{"formula": "ScY2As2", "sg": "P4/mbm, No. 127", "case": "antimony at the arsenic position, sublattice concentration 1/12", "xc": "HSEsol", "density of states within about 0.4 eV of the Fermi level [states/eV per atom]": 0.573}